Computed values

We ran GW (G0W0@PBE) on zinc-blende CuCl (F-43m) and found that its theoretical E$_{g}$ is 1.6 eV. Experiment gives CuCl (F-43m) a band gap of 3.4 eV (direct). When SnCdSe2 (P4/mmm) (+2.4% uniaxial strain along [001], other dimensions held) is calculated with r²SCAN, the nearest-neighbor distance averaged over all atoms is 2.926 angstrom, the shortest bond length from Se to its first coordination sphere is 2.926 angstrom and the first-shell Se bond distance (max.) is 2.990 angstrom. We ran HSE06@PBE on Al8Te4Se3S (P3m1) and found that its theoretical smallest direct gap is 1.839 eV. When BiAlS$_{3}$ (R3c) (under 1.5 GPa pressure) is calculated with HSE06, the theoretical E$_{g}$ is 2.0 eV. We ran PBEsol on In2ZnNi (P-3m1, #164) and found that its elastic constant C$_{33}$ is 152.6 GPa, its elastic constant C$_{44}$ is 22.68 GPa, its Poisson's ratio (Voigt–Reuss–Hill average) is 0.359, its speed of sound (longitudinal, polycrystalline) is 3.737 km s⁻¹, its transverse acoustic velocity v$_{T}$ in polycrystalline form is 1.754 km s⁻¹ and its Debye temperature Θ$_{D}$ from the average sound velocity is 221.3 K. We ran PBE on ordered W$_{0.5}$Mo$_{0.5}$O$_{3}$ (P4mm) ((001) in-plane biaxial strain of +1.5%, no out-of-plane cell relaxation) (remark: doubtful) and found that its lowest zone-center optical phonon frequency (negative if imaginary) is -453.1 cm⁻¹. When KTiHf$_{2}$O$_{6}$ (Amm2) is calculated with PBEsol, the ΔE$_{f}$ is -3.0 eV/atom. We ran PBEsol on Cu$_{3}$TaSe$_{4}$ (P-43m) and found that its static k value is 8.